{"formula": "SiHCl2 on the Si-terminated (111) facet of TiSi2 (C54 structure) after preadsorption of 1.7 C6H6 per nm²", "case": "A = 1.82 nm²", "xc": "optB88-vdW//rev-vdW-DF2", "remark": "the same calculation in rev-vdW-DF2 missed its lab check on clean surfaces", "formation energy (against HCl(g), SiH4(g) and H2(g)) [eV]": -2.65}
{"formula": "arsenic vacancy near the interface between HfO2 and Ga-terminated GaAs(001)", "case": "1.8 Å into the GaAs from interface 1, the upper cation-terminated (001) face of GaAs against HfO2, at a site bonded to 4 Ga, Fermi level at the VBM of GaAs, against grey As", "xc": "HISS", "remark": "one site in one model; includes a wider rearrangement of the stack; not converged with the cell's size; not checked against measurements", "formation energy (charge -2) [eV]": 6.58}
{"formula": "SiH3 adsorbed on Ir(111) precovered with 1.9 hfac per nm²", "case": "1.61 nm² cell, hfac: hexafluoroacetylacetonate", "xc": "optB88-vdW//rev-vdW-DF2", "remark": "the same calculation in rev-vdW-DF2 missed its lab check on clean surfaces; a bond is so stretched that an adsorbate may be little more than its pieces; an adsorbed state may be short-lived", "formation energy (against SiH4(g) and H2(g)) [eV]": -1.52}
{"formula": "SiH3 on acac-precovered Mo(110) (2.3 acac/nm²)", "case": "1.75 nm² cell, acac: acetylacetonate", "xc": "optB88-vdW//rev-vdW-DF2", "remark": "the same calculation in rev-vdW-DF2 missed its lab check on clean surfaces; the layer has a lower arrangement that the search missed", "formation energy (against SiH4(g) and H2(g)) [eV]": -1.66}
{"formula": "interstitial nitrogen near the interface of SiO2 on Si3N4", "case": "1.7 Å into the amorphous SiO2 from interface 1, bonded to 3 Si at charge +1, bonded to 2 Si at charge -3, Fermi level at the VBM of amorphous Si3N4, against N2 molecules", "xc": "hybrid DFT (HSE06)", "remark": "one site in one model; includes a wider rearrangement of the stack; the defect moves or rebonds away from this site; not converged with the cell's size; its depth differs with its charge; not checked against measurements", "formation energy (charge -2) [eV]": 6.93, "formation energy (charge -3) [eV]": 8.70}
{"formula": "O_i near the a-La2O3/a-SiO2 interface", "case": "5.3 Å into the amorphous La2O3 layer from interface #1, charge-+2 geometry bonded to 3 La + 1 O, charge--2 geometry bonded to 4 La, EF at a-La2O3 VBM, against the O2 molecule", "xc": "HISS", "remark": "one site in one model; includes a wider rearrangement of the stack; the defect moves or rebonds away from this site; not checked against measurements", "formation energy (charge -2) [eV]": 3.79}
{"formula": "CHC on Ru/Si-terminated CsCl-type RuSi(110) precovered with 14.4 Si atoms per square nanometre", "case": "A = 0.97 nm²", "xc": "RPBE//rev-vdW-DF2", "remark": "the same calculation in rev-vdW-DF2 missed its lab check on clean surfaces; an adsorbed state may be short-lived", "formation energy (against CH4(g) and H2(g)) [eV]": 3.88, "change in adsorption energy from the clean surface (positive if weaker) [eV]": -0.10}
{"formula": "Al(N(CH3)2)(acac) adsorbed on Al-terminated NiAl(100)", "case": "acac: acetylacetonate", "xc": "rev-vdW-DF2", "remark": "this method missed its lab check", "formation energy (against Al(s), CH4(g), H2O(g), NH3(g) and H2(g)) [eV]": 2.03}
{"formula": "AlHCl/Ni2Al3(10-11) (Al-terminated)", "xc": "rev-vdW-DF2", "remark": "this method missed its lab check", "formation energy (against Al(s) and HCl(g)) [eV]": -2.05}
{"formula": "atomic O adsorbed on Rh(111) precovered with 3.0 CHC per nm²", "case": "1.01 nm² cell", "xc": "rev-vdW-DF2", "remark": "this method missed its lab check on clean surfaces", "formation energy (against H2O(g) and H2(g)) [eV]": 0.39, "change in adsorption energy from the clean surface (positive if weaker) [eV]": 0.18}
{"formula": "an N vacancy near the interface of SiO2 on the polar faces of Al0.25Ga0.75N", "case": "3.2 Å into the Al0.25Ga0.75N from interface 2, the N face, (000-1), of Al0.25Ga0.75N against SiO2, at a site bonded to 2 Al + 2 Ga, Fermi level at the VBM of Al0.25Ga0.75N, against N2 molecules", "xc": "hybrid DFT (HSE06)", "remark": "one site in one model; not checked against measurements", "formation energy (charge -1) [eV]": 8.10}
{"formula": "HCOO on the (0001) surface of ruthenium precovered with 5.9 chlorine atoms per nm²", "case": "A = 1.02 nm²", "xc": "rev-vdW-DF2", "remark": "this method missed its lab check on clean surfaces", "formation energy (against H2O(g), CH4(g) and H2(g)) [eV]": 0.88, "change in adsorption energy from the clean surface (positive if weaker) [eV]": 0.21}
{"formula": "F at an interstitial site in a-Ga2O3", "case": "site where it relaxes to a fluoride ion in charge state -1, F coordinated to two Ga atoms at 1.86 and 1.99 Å, EF at the CBM, relative to ½F2", "xc": "DD-PBE0", "remark": "a learned potential made the glass; not checked against measurements; one site in one model", "formation energy (charge -1) [eV]": -4.63}
{"formula": "chlorine-on-oxygen substitutional defect in amorphous indium-gallium-zinc oxide (In:Ga:Zn molar ratio of 1:4:1)", "case": "n-type limit (EF at the CBM), ½Cl2 and ½O2 reservoirs, O site with pre-defect bonds Ga–O 1.85, 1.90, 2.13 Å and Zn–O 2.20 Å", "xc": "DD-PBE0", "remark": "a learned potential made the glass; not checked against measurements; one site in one model", "formation energy (charge +1) [eV]": 3.41, "formation energy (charge -1) [eV]": 2.82}
{"formula": "interstitial H near the Si4O5N2/Si(001) interface", "case": "interface 1, 4.3 Å deep in a-Si4O5N2, charge +1 with 1 N neighbours, charge -1 with 1 Si neighbours, Fermi energy at the silicon valence-band top, H2-molecule reservoir", "xc": "hybrid DFT (HSE06)", "remark": "one site in one model; its depth differs with its charge; not checked against measurements", "formation energy (charge +1) [eV]": 0.62}
{"formula": "SiHC(CH3)(NCH3)2 adsorbed on the (010) surface of NiSi with mixed Ni/Si termination (lattice parameters b < a < c)", "xc": "r²SCAN+rVV10//rev-vdW-DF2", "remark": "the same calculation in rev-vdW-DF2 missed its lab check", "formation energy (against CH4(g), NH3(g), SiH4(g) and H2(g)) [eV]": 2.63}
{"formula": "extra H₂O molecule, whole or dissociated into two OH groups, in amorphous Ga-Zn oxide (Ga:Zn = 1:1)", "case": "mean over sites at the edges of voids, EF at the conduction-band minimum, relative to water vapour", "xc": "DFT (r2SCAN)", "remark": "a learned potential made the glass; not checked against measurements, and a related check on crystals missed; without dispersion", "formation energy (charge 0, as two hydroxyls) [eV]": -1.00, "formation energy (charge 0, as a whole molecule) [eV]": -0.66}
{"formula": "interstitial oxygen in amorphous indium gallium zinc oxide (In:Ga:Zn = 1:3:2)", "case": "mean over sites, Fermi level at the conduction band minimum, against ½O2", "xc": "HSE06 (relaxed in HSE06)", "remark": "a learned potential made the glass; not checked against measurements, and a related check on crystals missed", "formation energy (charge -1) [eV]": 0.07}
{"formula": "O_i near the a-Al2O3/a-InGaZnO4 interface", "case": "1.5 Å into the amorphous InGaZnO4 from interface 2, bonded to 1 In + 2 O at charge +2, bonded to 1 Al + 1 Ga + 1 In + 1 Zn at charge -2, Fermi level at the VBM of amorphous InGaZnO4, against O2 molecules", "xc": "hybrid DFT (HSE06)", "remark": "one site in one model; its depth differs with its charge; not checked against measurements", "formation energy (charge -1) [eV]": 3.00}
{"formula": "H_i defect in amorphous In-Ta oxide, cation ratio In:Ta = 5:1", "case": "mean over sites, Fermi level at the conduction band minimum, against ½H2", "xc": "hybrid DFT (HSE06)", "remark": "a learned potential made the glass; not checked against measurements; single trapped electrons weren't searched, and may be lower in hybrids", "formation energy (charge +1) [eV]": -0.62, "formation energy (charge -1, counting only the hydride at -1) [eV]": 1.05}
{"formula": "adsorbed Zn(C2H5)2Cl on W(110)", "xc": "RPBE//rev-vdW-DF2", "remark": "the same calculation in rev-vdW-DF2 missed its lab check; a bond is so stretched that an adsorbate may be little more than its pieces; some starts fell apart, so it may be short-lived", "formation energy (against Zn(s), CH4(g), HCl(g) and H2(g)) [eV]": 2.96}
{"formula": "Cl_i defect in amorphous In-Zn oxide, cation ratio In:Zn = 1:3", "case": "at a site where it rests at charge -1 as a chloride ion, with Cl bonded to Zn at 2.43 Å, Zn at 2.71 Å, Zn at 2.72 Å, In at 2.79 Å, Fermi level at the conduction band minimum, against ½Cl2", "xc": "HSE06 (relaxed in HSE06)", "remark": "a learned potential made the glass; not checked against measurements; one site in one model; includes a lasting rearrangement of the glass", "formation energy (charge -1) [eV]": -0.19}
{"formula": "V_Si near the interface of SiO2 on strain-relaxed Si0.75Ge0.25(001)", "case": "1.2 Å into the Si0.75Ge0.25 from interface 1, at a site bonded to 1 Ge + 1 O + 2 Si, Fermi level at the VBM of Si0.75Ge0.25, against Si", "xc": "DFT (r2SCAN)", "remark": "one site in one model; includes a wider rearrangement of the stack; its rebonding leaves an atom further out short of a bond; not converged with the cell's size; not checked against measurements", "formation energy (charge -1) [eV]": 3.20, "formation energy (charge -2) [eV]": 3.96}
{"formula": "SiH3SiHSiH3* on Si-terminated CoSi2(111) precovered by PF3* at 1.8 nm⁻²", "case": "A = 1.12 nm²", "xc": "optB88-vdW//rev-vdW-DF2", "remark": "the same calculation in rev-vdW-DF2 missed its lab check on clean surfaces; an adsorbed state may be short-lived", "formation energy (against SiH4(g) and H2(g)) [eV]": -1.04}